Calculated properties

When ordered SnS0.5Se1.5 (P3m1) is calculated with PBE+D3(BJ), the shear modulus (Hill average) is 20.40 GPa, the Young's modulus (Hill average) is 51.10 GPa, the elastic constant C11 is 107.6 GPa, the elastic constant C12 is 29.54 GPa and the elastic constant C13 is 16.51 GPa.

We ran r2SCAN+rVV10 on Mo3SnS8 (P-6m2) and found that its volume is 19 Å³/atom.

We ran MACE-MPA-0+D3(BJ) (machine-learned potential) on Zn2SnSiO6 (R3) (+3% biaxial strain in the (0001) plane, other dimensions held) and found that its energy relative to the unstrained cell is 24.49 meV/atom and its mean in-plane stress, positive in tension is 11.63 GPa.

We ran DFT (LDA) on Cs2RbTaO8 (I-42m) (+1% biaxial strain in the (001) plane) and found that its computed band gap is 3.4 eV.

When ordered W0.5Mo0.5SeTe (P-6m2) (+1% biaxial strain in the (0001) plane) is calculated with r2SCAN+D3(BJ), the strain normal to the (0001) plane is -0.453 %.

We ran DFT-r2SCAN on Sr4RhTaO8 (C2/m) (+6.75% shear strain between [100] and [010]) and found that its computed smallest direct gap is 1.336 eV.

When Zn2HfGeO6 (R3) (at 4 GPa) is calculated with DFT-PBEsol, the lattice constant a is 5.120 Å, the lattice constant c is 13.67 Å, the density is 7.671 g/cm³ and the mean distance to the nearest neighbour is 1.929 Å.

We ran AM05 on ZnI2O6 (P21) (remark: doubtful: it relaxed to a cell whose proportions differ from the given one's by over 8%) and found that its volume is 14 Å³/atom.

When LuSiGeNbO8 (I-4m2) (at 2 GPa) is calculated with DFT-PBE, the computed band gap is 2.9 eV.

We ran DFT-r2SCAN on chalcopyrite silver aluminium telluride (+3% uniaxial strain along [100]) and found that its energy relative to the unstrained cell is 2.837 meV/atom and its uniaxial stress, positive in tension is 1.015 GPa.

We ran MACE-MPA-0 (machine-learned potential) on BiO2 (bismuth tetroxide) (I41/amd) and found that its energy of formation is -1.2 eV/atom.

We ran PET-MAD-S 1.6+D3(BJ) (machine-learned potential) on Hg7S4Se3 (R3m) and found that its elastic constant C44 is 10.15 GPa.